alpha-FeO(OH); r²SCAN+rVV10 (remark: without scattering by spins); κ_L along a at room temperature (BTE, r2SCAN): 9.55 W/mK; b-axis lattice thermal conductivity at room temperature from the Boltzmann transport equation with r2SCAN: 18.56 W/mK; r2SCAN BTE lattice thermal conductivity along c at room temperature: 10.59 W/mK; direction-averaged phonon thermal conductivity of the isotopically pure crystal at room temperature from the Boltzmann transport equation with r2SCAN: 12.94 W/mK; maximum directional lattice thermal conductivity at room temperature from the Boltzmann transport equation with r2SCAN: 18.56 W/mK; vs experiment: thermal conductivity 2.91 W/(m K) (goethite, polycrystal, 298 K)
wurtz-stannite Cu2HgSiSe4; r2SCAN; κ_L along a at room temperature (BTE, r2SCAN): 1.38 W/mK; b-axis lattice thermal conductivity at room temperature from the Boltzmann transport equation with r2SCAN: 1.03 W/mK; r2SCAN BTE lattice thermal conductivity along c at room temperature: 1.03 W/mK; phonon MFP at 50% of cumulative κ_L at room temperature from the Boltzmann transport equation with r2SCAN: 70.8 nm; direction-averaged phonon thermal conductivity of the isotopically pure crystal at room temperature from the Boltzmann transport equation with r2SCAN: 1.16 W/mK; four-phonon contribution to the total scattering rate of heat-carrying phonons at room temperature (BTE, r2SCAN): 24.2 %
rhombohedral Au7InGa3Rh3O14 (R3); r2SCAN; κ_L along a at room temperature (BTE, r2SCAN): 12.20 W/mK; b-axis lattice thermal conductivity at room temperature from the Boltzmann transport equation with r2SCAN: 12.20 W/mK; r2SCAN BTE lattice thermal conductivity along c at room temperature: 19.77 W/mK; phonon MFP at 50% of cumulative κ_L at room temperature from the Boltzmann transport equation with r2SCAN: 135.6 nm; direction-averaged phonon thermal conductivity of the isotopically pure crystal at room temperature from the Boltzmann transport equation with r2SCAN: 14.75 W/mK; four-phonon contribution to the total scattering rate of heat-carrying phonons at room temperature (BTE, r2SCAN): 16.5 %
triclinic Bi3InTa4O16 (P1); r2SCAN; κ_L along a at room temperature (BTE, r2SCAN): 1.83 W/mK; b-axis lattice thermal conductivity at room temperature from the Boltzmann transport equation with r2SCAN: 1.87 W/mK; r2SCAN BTE lattice thermal conductivity along c at room temperature: 1.57 W/mK; phonon MFP at 50% of cumulative κ_L at room temperature from the Boltzmann transport equation with r2SCAN: 12.5 nm; direction-averaged phonon thermal conductivity of the isotopically pure crystal at room temperature from the Boltzmann transport equation with r2SCAN: 1.75 W/mK; four-phonon contribution to the total scattering rate of heat-carrying phonons at room temperature (BTE, r2SCAN): 13.0 %
monoclinic Cu2HgSiTeS3 (Cm); r2SCAN; κ_L along a at room temperature (BTE, r2SCAN): 1.18 W/mK; b-axis lattice thermal conductivity at room temperature from the Boltzmann transport equation with r2SCAN: 1.04 W/mK; r2SCAN BTE lattice thermal conductivity along c at room temperature: 0.89 W/mK; phonon MFP at 50% of cumulative κ_L at room temperature from the Boltzmann transport equation with r2SCAN: 24.9 nm; direction-averaged phonon thermal conductivity of the isotopically pure crystal at room temperature from the Boltzmann transport equation with r2SCAN: 1.00 W/mK; four-phonon contribution to the total scattering rate of heat-carrying phonons at room temperature (BTE, r2SCAN): 28.6 %
δ-SrSiO3; r2SCAN; κ_L along a at room temperature (BTE, r2SCAN): 2.24 W/mK; b-axis lattice thermal conductivity at room temperature from the Boltzmann transport equation with r2SCAN: 2.40 W/mK; r2SCAN BTE lattice thermal conductivity along c at room temperature: 2.28 W/mK; phonon MFP at 50% of cumulative κ_L at room temperature from the Boltzmann transport equation with r2SCAN: 31.2 nm; direction-averaged phonon thermal conductivity of the isotopically pure crystal at room temperature from the Boltzmann transport equation with r2SCAN: 2.44 W/mK; four-phonon contribution to the total scattering rate of heat-carrying phonons at room temperature (BTE, r2SCAN): 6.2 %
orthorhombic MgAs2Te2Se2 (Pnma); r²SCAN+rVV10; κ_L along a at room temperature (BTE, r2SCAN): 0.72 W/mK; b-axis lattice thermal conductivity at room temperature from the Boltzmann transport equation with r2SCAN: 3.43 W/mK; r2SCAN BTE lattice thermal conductivity along c at room temperature: 0.56 W/mK; phonon MFP at 50% of cumulative κ_L at room temperature from the Boltzmann transport equation with r2SCAN: 14.2 nm; direction-averaged phonon thermal conductivity of the isotopically pure crystal at room temperature from the Boltzmann transport equation with r2SCAN: 1.60 W/mK; four-phonon contribution to the total scattering rate of heat-carrying phonons at room temperature (BTE, r2SCAN): 6.4 %
orthorhombic HgCd2ZnSe4 (Pmn21); r²SCAN+rVV10; κ_L along a at room temperature (BTE, r2SCAN): 1.36 W/mK; b-axis lattice thermal conductivity at room temperature from the Boltzmann transport equation with r2SCAN: 1.18 W/mK; r2SCAN BTE lattice thermal conductivity along c at room temperature: 1.29 W/mK; phonon MFP at 50% of cumulative κ_L at room temperature from the Boltzmann transport equation with r2SCAN: 36.3 nm; direction-averaged phonon thermal conductivity of the isotopically pure crystal at room temperature from the Boltzmann transport equation with r2SCAN: 1.29 W/mK; four-phonon contribution to the total scattering rate of heat-carrying phonons at room temperature (dispersion-corrected r2SCAN): 30 %
Ba2Ge4Te3Se7 (Cc); r²SCAN+rVV10; κ_L along a at room temperature (BTE, r2SCAN): 0.27 W/mK; b-axis lattice thermal conductivity at room temperature from the Boltzmann transport equation with r2SCAN: 0.28 W/mK; r2SCAN BTE lattice thermal conductivity along c at room temperature: 0.26 W/mK; phonon MFP at 50% of cumulative κ_L at room temperature from the Boltzmann transport equation with r2SCAN: 7.7 nm; direction-averaged phonon thermal conductivity of the isotopically pure crystal at room temperature from the Boltzmann transport equation with r2SCAN: 0.27 W/mK; four-phonon contribution to the total scattering rate of heat-carrying phonons at room temperature (BTE, r2SCAN): 23.5 %
tetragonal AgZn2AlO4 (I-42m); r2SCAN; κ_L along a at room temperature (BTE, r2SCAN): 4.56 W/mK; b-axis lattice thermal conductivity at room temperature from the Boltzmann transport equation with r2SCAN: 4.56 W/mK; r2SCAN BTE lattice thermal conductivity along c at room temperature: 3.66 W/mK; phonon MFP at 50% of cumulative κ_L at room temperature from the Boltzmann transport equation with r2SCAN: 12.6 nm; direction-averaged phonon thermal conductivity of the isotopically pure crystal at room temperature from the Boltzmann transport equation with r2SCAN: 4.35 W/mK; four-phonon contribution to the total scattering rate of heat-carrying phonons at room temperature (BTE, r2SCAN): 22.2 %
triclinic BaPbHf2(BO3)4 (P-1); r2SCAN; κ_L along a at room temperature (BTE, r2SCAN): 1.77 W/mK; b-axis lattice thermal conductivity at room temperature from the Boltzmann transport equation with r2SCAN: 1.49 W/mK; r2SCAN BTE lattice thermal conductivity along c at room temperature: 1.05 W/mK; phonon MFP at 50% of cumulative κ_L at room temperature from the Boltzmann transport equation with r2SCAN: 2.4 nm; direction-averaged phonon thermal conductivity of the isotopically pure crystal at room temperature from the Boltzmann transport equation with r2SCAN: 1.41 W/mK; four-phonon contribution to the total scattering rate of heat-carrying phonons at room temperature (BTE, r2SCAN): 17.9 %
CuAu-I ordered InGaAs2 (P-4m2); r²SCAN+rVV10; κ_L along a at room temperature (BTE, r2SCAN): 21.80 W/mK; b-axis lattice thermal conductivity at room temperature from the Boltzmann transport equation with r2SCAN: 21.80 W/mK; r2SCAN BTE lattice thermal conductivity along c at room temperature: 19.13 W/mK; phonon MFP at 50% of cumulative κ_L at room temperature from the Boltzmann transport equation with r2SCAN: 228.9 nm; direction-averaged phonon thermal conductivity of the isotopically pure crystal at room temperature from the Boltzmann transport equation with r2SCAN: 21.02 W/mK; four-phonon contribution to the total scattering rate of heat-carrying phonons at room temperature (BTE, r2SCAN): 12.0 %; vs experiment: In0.5Ga0.5As (alloy, F-43m): thermal conductivity 5 W/(m K) (polycrystal, lattice part, minimum of the alloy series)
Cs2Se2S (Pmc21); r2SCAN; κ_L along a at room temperature (BTE, r2SCAN): 0.41 W/mK; b-axis lattice thermal conductivity at room temperature from the Boltzmann transport equation with r2SCAN: 0.40 W/mK; r2SCAN BTE lattice thermal conductivity along c at room temperature: 0.34 W/mK; phonon MFP at 50% of cumulative κ_L at room temperature from the Boltzmann transport equation with r2SCAN: 13.1 nm; direction-averaged phonon thermal conductivity of the isotopically pure crystal at room temperature from the Boltzmann transport equation with r2SCAN: 0.39 W/mK; four-phonon contribution to the total scattering rate of heat-carrying phonons at room temperature (BTE, r2SCAN): 13.0 %
trigonal Ga4Al2O9 (P-3c1); r2SCAN; κ_L along a at room temperature (BTE, r2SCAN): 11.34 W/mK; b-axis lattice thermal conductivity at room temperature from the Boltzmann transport equation with r2SCAN: 11.34 W/mK; r2SCAN BTE lattice thermal conductivity along c at room temperature: 14.45 W/mK; phonon MFP at 50% of cumulative κ_L at room temperature from the Boltzmann transport equation with r2SCAN: 86.9 nm; direction-averaged phonon thermal conductivity of the isotopically pure crystal at room temperature from the Boltzmann transport equation with r2SCAN: 12.53 W/mK; four-phonon contribution to the total scattering rate of heat-carrying phonons at room temperature (BTE, r2SCAN): 5.4 %
monoclinic Zn2Si2AsP3 (C2); r2SCAN; κ_L along a at room temperature (BTE, r2SCAN): 23.69 W/mK; b-axis lattice thermal conductivity at room temperature from the Boltzmann transport equation with r2SCAN: 20.58 W/mK; r2SCAN BTE lattice thermal conductivity along c at room temperature: 24.70 W/mK; phonon MFP at 50% of cumulative κ_L at room temperature from the Boltzmann transport equation with r2SCAN: 432.4 nm; direction-averaged phonon thermal conductivity of the isotopically pure crystal at room temperature from the Boltzmann transport equation with r2SCAN: 23.92 W/mK; four-phonon contribution to the total scattering rate of heat-carrying phonons at room temperature (BTE, r2SCAN): 5.4 %
monoclinic Cs6K4Pd3Pt2C10 (C2/m); r2SCAN; κ_L along a at room temperature (BTE, r2SCAN): 2.14 W/mK; b-axis lattice thermal conductivity at room temperature from the Boltzmann transport equation with r2SCAN: 0.74 W/mK; r2SCAN BTE lattice thermal conductivity along c at room temperature: 6.68 W/mK; phonon MFP at 50% of cumulative κ_L at room temperature from the Boltzmann transport equation with r2SCAN: 16.4 nm; direction-averaged phonon thermal conductivity of the isotopically pure crystal at room temperature from the Boltzmann transport equation with r2SCAN: 2.71 W/mK; four-phonon contribution to the total scattering rate of heat-carrying phonons at room temperature (BTE, r2SCAN): 20.3 %